Simulation summary

Task: estimate the HSE06 result for Nb on Sn's site next to a vacancy of Sn in rutile SnO2 in P42/mnm (remark: Nb_Sn–v_Sn can rearrange into a lower defect; v_Sn can rearrange into a lower defect).
Answer: binding energy (positive if they attract) (Nb_Sn(+1) + v_Sn(-3) → Nb_Sn–v_Sn(-2)) 2.95 eV

Task: estimate the r2SCAN+rVV10 result for a SnSr2BaO(001) slab in P4/mmm, No. 123 (top layer half a layer of Sr2O, then BaSn).
Answer: outer atoms move out from slab middle (Sr) -0.29 Å and outer atoms move out from slab middle (O) -0.19 Å

Q: What does r2SCAN with HSE06 band edges give for Ba vacancy in Ba4Ti3O10 in Fmm2 (site 8c at 0 0.2 0.0, in the growth that favours it most) (remark: further charges may be stable)?
A: The formation energy with Fermi level at valence band top (charge +2) is 2.40 eV, the formation energy with Fermi level at valence band top (charge 0) is 3.69 eV and the formation energy with Fermi level at valence band top (charge -2) is 5.02 eV.

Task: estimate the r²SCAN result for an Al8Fe4Sc(101) slab in I4/mmm, No. 139 (top layer Al, then Fe2Al2 and, on the other side, top layer Al, then ScFe2Al2).
Answer: mean surface energy 1.89 J/m² and mean tensile surface stress averaged over directions 0.7 N/m

Task: estimate the r2SCAN+rVV10 with HSE06 band edges result for Mn on Ga's site in zinc-blende GaSb in F-43m.
Answer: transition level above valence band (0/-1) 0.12 eV and transition level below conduction band (0/-1) 0.76 eV

Q: What does r2SCAN with HSE06 band edges give for a Cl dopant on a S site (Cl(S)) in sulvanite-type copper tantalum sulfide?
A: The zero phonon line (hole capture at charge 0) is 1.93 eV, the relaxation energy (hole capture at charge 0) is 0.36 eV, the mean phonon energy (hole capture at charge 0) is 24 meV, the lower bound on the Huang Rhys factor (hole capture at charge 0) is 15.0, the classical barrier to nonradiative capture (hole capture at charge 0) is 1.69 eV and the emission peak if radiative (hole capture at charge 0) is 1.57 eV.

Task: estimate the r²SCAN result for a Zn13Ba(110) slab in Fm-3c, No. 226 (top layer Zn, then 2 Zn).
Answer: tensile surface stress averaged over directions 0.6 N/m

Q: What does RPA+ on r2SCAN's orbitals give for Cu diffusing interstitially in alumina (Al2O3) (corundum, q=+1) (remark: this method missed its lab check)?
A: The migration barrier (within the (0 0 1) plane) is 1.99 eV.

Task: estimate the r2SCAN with HSE06 band edges result for an O dopant on a N site (O(N)) in MoMg3N4 in Pmn21, No. 31 (site 4b at 0.23 0.68 0.6) (remark: further charges may be stable).
Answer: transition level above valence band (+1/0) 3.32 eV and transition level below conduction band (+1/0) 0.94 eV

Task: estimate the r2SCAN+U result for a Sr2PbO4-type manganese orthogermanate(010) slab (top layer O, then Mn).
Answer: outer atoms move out from slab middle (O) -0.11 Å

Task: estimate the r²SCAN result for the (210) surface of TaIrSi in Pnma (ending in Si over Ta).
Answer: work function 4.74 eV

Task: estimate the PBE0 result for a Hf vacancy defect (v(Hf)) in o-hafnium oxide in Pca21, No. 29 (remark: v_Hf(0) can rearrange into a lower defect; the host may rearrange around v_Hf(0); the host may rearrange around v_Hf(-1); v_Hf can rearrange into a lower defect).
Answer: transition level above valence band (0/-1) 1.98 eV

Q: What does r2SCAN+rVV10 with HSE06 band edges give for Mg on Sc's site in Sr3ScP3 in P21/c?
A: The emission width at 300 K (electron capture at charge 0) is 0.34 eV.

Q: What does r²SCAN give for a tetragonal perovskite strontium zirconate(110) slab (top layer Sr2O2, then O, from the bulk band edges)?
A: The ionization potential is 4.62 eV.

Task: estimate the r2SCAN+rVV10 result for the (111) surface of BaSrCa2Se4 in P2/m (ending in BaSrCa2Se4 over BaSrCa2Se4).
Answer: outer atoms move out from slab middle (Ba) 0.16 Å, outer atoms move out from slab middle (Sr) -0.09 Å and outer atoms move out from slab middle (Ca) -0.17 Å

Q: What does HSE06 give for a N self-interstitial (N(i)) in wurtzite gallium nitride in P63mc, No. 186?
A: The transition level above valence band (+3/+2) is 0.02 eV, the transition level below conduction band (+3/+2) is 3.18 eV, the transition level above valence band (+2/+1) is 0.33 eV, the transition level below conduction band (+2/+1) is 2.86 eV, the transition level above valence band (+1/0) is 1.99 eV and the transition level below conduction band (+1/0) is 1.20 eV.